Simulation summary

r²SCAN run on Si₂Tc₃Te₆ (P3̄1c), in the unit cell of Mn₃Si₂Te₆ (remark: doubtful: a missing or small moment may come from starting with too little spin, or none) finished: density of states within about 0.4 eV of the Fermi level = 0.705 states/eV per atom
LDA run on Mo₃Se₂Te₆Ti (P3m1) finished: density of states within about 0.4 eV of the Fermi level = 0.276 states/eV per atom
HSE06 run on CoIn2 (Fddd), -0.75% uniaxial strain along [001] finished: density of states within about 0.4 eV of the Fermi level = 0.454 states/eV per atom, energy relative to the unstrained cell = 0.507 meV/atom, uniaxial stress, positive in tension = -1.214 GPa
r²SCAN run on Co₅In₆Ni (Cmmm) finished: density of states within about 0.4 eV of the Fermi level = 0.601 states/eV per atom, spin polarisation near the Fermi level = -37.83 %, largest spin moment on one atom = 1.187 μB
GGA-PBEsol run on NbNi₂Si₂Ta (Pmn2₁), at p = 8 GPa finished: density of states within about 0.4 eV of the Fermi level = 0.567 states/eV per atom
r²SCAN run on CGaLaScY (Pmmm), (001) plane strained biaxially by +1.6%, remaining dimensions unchanged finished: density of states within about 0.4 eV of the Fermi level = 0.445 states/eV per atom, energy relative to the unstrained cell = 6.192 meV/atom, mean in-plane stress, positive in tension = 2.652 GPa
SCAN run on C₁₂Y (Fm3̄m) finished: density of states within about 0.4 eV of the Fermi level = 0.282 states/eV per atom
LDA run on Nb₂ReSe₈Sn (Cm), +0.75% uniaxial strain parallel to [010] finished: density of states within about 0.4 eV of the Fermi level = 0.403 states/eV per atom
MGGAC run on CMn₂ (C2/m), ↑↓↑↓ spin order finished: density of states within about 0.4 eV of the Fermi level = 0.596 states/eV per atom, largest spin moment on one atom = 2.724 μB
GGA-PBEsol run on Co₉Fe₂Pd (P3m1) (remark: doubtful) finished: density of states within about 0.4 eV of the Fermi level = 1.098 states/eV per atom, spin polarisation near the Fermi level = -40.79 %
WC run on Pt₂Ta₅V (P4̄m2), FM spin arrangement finished: density of states within about 0.4 eV of the Fermi level = 1.043 states/eV per atom, spin polarisation near the Fermi level = 3.45 %, largest spin moment on one atom = 0.321 μB
GGA-PBEsol run on Os₃RuTa₁₂ (I4/mmm) finished: density of states within about 0.4 eV of the Fermi level = 0.508 states/eV per atom
r²SCAN run on O₂W (I4₁/a) finished: density of states within about 0.4 eV of the Fermi level = 0.200 states/eV per atom, highest zone-centre vibration of the computed cell = 791.6 cm⁻¹
GGA-PBEsol run on Hf4Zn2In5 (P2/m) finished: density of states within about 0.4 eV of the Fermi level = 0.420 states/eV per atom
mBEEF run on Y2C3 (I-43d), -3% uniaxial strain along [110] finished: density of states within about 0.4 eV of the Fermi level = 0.278 states/eV per atom, energy relative to the unstrained cell = 1.340 meV/atom, uniaxial stress, positive in tension = -4.172 GPa
optPBE-vdW run on NbSe₆Te₂V₃ (P3m1) finished: density of states within about 0.4 eV of the Fermi level = 0.550 states/eV per atom, spin polarisation near the Fermi level = -13.71 %, largest spin moment on one atom = 1.016 μB
r2SCAN+rVV10 run on AlGaNi₂Sn (P2/m) finished: density of states within about 0.4 eV of the Fermi level = 0.232 states/eV per atom
r²SCAN run on CaCu₄O₆Pb (Pmm2) finished: density of states within about 0.4 eV of the Fermi level = 0.299 states/eV per atom
GGA-PBEsol run on CrGa₂O₈Te (Cmmm), in the unit cell of In₂CrTeO₈ finished: density of states within about 0.4 eV of the Fermi level = 0.201 states/eV per atom, spin polarisation near the Fermi level = 86.82 %, largest spin moment on one atom = 2.048 μB
r²SCAN run on Si₄Ti₃V₂ (P2₁/c), (001) plane strained biaxially by +1.5%, remaining dimensions unchanged finished: density of states within about 0.4 eV of the Fermi level = 0.508 states/eV per atom, energy relative to the unstrained cell = 7.659 meV/atom, mean in-plane stress, positive in tension = 5.638 GPa
r2SCAN+D3(BJ) run on Nb₂PtS₆ (P1) finished: density of states within about 0.4 eV of the Fermi level = 0.363 states/eV per atom, energy relative to the C2/m order = -2.133 meV/atom
r²SCAN run on CrGeV₆ (R3̄) finished: density of states within about 0.4 eV of the Fermi level = 0.886 states/eV per atom
vdW-DF-cx run on HfNb₃O₈ (Pmmm) finished: density of states within about 0.4 eV of the Fermi level = 0.460 states/eV per atom
optB88-vdW run on Se₈SnTa₂V (P3m1), -3% uniaxial strain parallel to [112̄0] finished: density of states within about 0.4 eV of the Fermi level = 0.487 states/eV per atom, spin polarisation near the Fermi level = 31.30 %, largest spin moment on one atom = 1.378 μB